First-principles data

We ran vdW-DF3-opt2 on ZrIBr [No. 62] and found that its energy of formation is -1.14 eV/atom.
When K₄Li₃Be₃(BF₄)F₁₂ [No. 9] is calculated with r²SCAN+rVV10, the density is 2.17 g/cm³, the energy above competing phases is 28 meV/atom and the cohesive energy is 4.82 eV/atom.
When Cs2WO4 [Pnma] is calculated with r2SCAN meta-GGA, the density is 5.19 g/cm³, the energy above competing phases is -139 meV/atom and the cohesive energy is 5.33 eV/atom.
We ran r2SCAN meta-GGA on MgMnS₄ [No. 14] and found that its energy of formation is -0.91 eV/atom.
When KBe₂(CO₃)₂F [No. 146] is calculated with HSE06 hybrid DFT, the calculated band gap is 7.38 eV.
When LiRaCl3 [P4/mbm] is calculated with r2SCAN meta-GGA, the electronic permittivity is 3.13, the lowest optical vibration at Γ is 26 cm⁻¹, the highest vibration at Γ, with the longitudinal shift is 337 cm⁻¹ and the mean frequency of the polar vibrations is 52 cm⁻¹.
We ran r2SCAN meta-GGA on NaAlF₄ [No. 5] and found that its static permittivity is 5.3.
We ran r2SCAN meta-GGA on PbTiO₃ [No. 160] and found that its electronic permittivity is 6.75. In the lab, PbTiO3 (P4mm) shows an electronic permittivity of 6.25.
When LiAu₂Zn [No. 225] is calculated with r2SCAN meta-GGA, the width of the hyperbolic range of photon energy is 0.00 eV, the chroma C* is 5, the lightness L* is 91, the redness a* is 3, the yellowness b* is 4 and the least plasma energy over polarisations is 8.78 eV.
We ran phonons alone in PBEsol, at 300 K on KCo₂As₂ [No. 139] and found that its mean free path of electrons at 300 K is 10.2 nm.
We ran r²SCAN+rVV10 on Tl₄SiS₄ [No. 82] and found that its energy of formation is -0.60 eV/atom.
We ran DFT (PBEsol) on Nb5N7 [Immm] (wavelength: 633, thickness: 200) and found that its least plasma energy over polarisations is 1.58 eV, its reflectance at 633 nm is 33 %, its plasmonic quality −ε1/ε2 at 633 nm is 0.00, its lightness L* is 69, its redness a* is -3 and its yellowness b* is -5.